First-principles data

crystal & system & functional & remark & result \\
\hline
amorphous SiO$_2$ with 4.1 OH/nm² & band of the rock of CH3 bonded to Si (mixed with the symmetric Si-O stretch of O bonded to two Si; the highest in wavenumber of 3 such; 2 modes per cell) at the reacting site after the step O-H* + O-SiMe2(NMe2)* → (O)2SiMe2* + HNMe2 (earlier: SiMe2(NMe2)2 binds at O-H and loses NMe2 as HNMe2), simulation cell of 1.5 nm² & rev-vdW-DF2 & not checked against measurements; one small patch, and a learned potential made the glass; the product may have lower forms & infrared intensity per cell for polarization perpendicular to the surface 24 km/mol \\
OH-terminated α-Al$_2$O$_3$(0001) with 15.3 bridging OH nm⁻² & band of the symmetric C-H stretch of CH3 bonded to Si (3 modes per cell) at the reacting site before the step O-SiMe3* + AlMe3 → O-AlMe2* + SiMe4 (earlier: SiMe3(NMe2) binds at O-H and loses NMe2 as HNMe2), simulation cell of 1.4 nm² & PBEsol & not checked against measurements; rough, from few k-points & in-plane infrared intensity I$_x$ + I$_y$ per cell 25 km/mol \\
Si(001)-(2×1) slab with the remaining surface sites passivated by hydrogen & band of the scissor of SiH2 bonded to Cl and Ge (one mode per cell) at the reacting site after the step SiH2Cl2(g) → SiH2Cl* + Cl* (at the two atoms of one dimer (bare Si and bare Ge)), simulation cell of 2.4 nm² & PBEsol & not checked against measurements; the product may have lower forms & infrared intensity per cell for polarization perpendicular to the surface 0.7 km/mol \\
amorphous InGaZnO$_4$ with 6.9 OH/nm² & band of the antisymmetric W-F stretch of F bonded to W (mixed with the W-O stretch of OH bonded to Ga and W; the lower in wavenumber of 2 such; one mode per cell) at the reacting site after the step O-WF5* + H2O → O-WF4(OH)* + HF (earlier: WF6 binds at O-H and loses F as HF), simulation cell of 1.2 nm² & PBEsol & not checked against measurements; one small patch, and a learned potential made the glass; the product may have lower forms; rough, from few k-points & in-plane infrared intensity I$_x$ + I$_y$ per cell 4.9 km/mol \\
bare Ru(0001) & band of the C-H stretch of CH3 bonded to Ru and Si (the higher in wavenumber of 2 such; 2 modes per cell) at the reacting site before the step SiMe3* → SiMe2* + Me* (earlier: SiMe3(NMe2) dissociates at its bond to NMe2), 1.0 nm² cell & rev-vdW-DF2 & not checked against measurements & infrared intensity per cell for polarization perpendicular to the surface 9.6 km/mol \\
amorphous HfO2 with 6.7 OH per nm² & band of the Hf-O stretch of OH bonded to two Hf (one mode per cell) at the reacting site after the step O-H* + HfCl4 → O-HfCl3* + HCl, 1.2 nm² cell & r²SCAN+rVV10 & not checked against measurements; one small patch, and a learned potential made the glass; the product may have lower forms; less sure, as it couples to atoms that were held & infrared intensity per cell for polarization perpendicular to the surface 3.9 km/mol \\
β-Si$_3$N$_4$(0001) covered with NH$_2$ (6.0 nm⁻²) and NH (6.0 nm⁻²) & band of the rock of NH2 bonded to Hf and Si (mixed with the Si-N stretch of NH2 bonded to Hf and Si; one mode per cell) at the reacting site before the step N-HfCl(NH2)2* + NH3 → N-Hf(NH2)3* + HCl (earlier: HfCl4 binds at N-H and loses Cl as HCl, then NH3 replaces the grafted group's Cl with NH2, releasing HCl (twice)), simulation cell of 1.5 nm² & PBEsol & not checked against measurements; less sure, as it couples to atoms that were held & infrared intensity per cell for polarization perpendicular to the surface 7.8 km/mol \\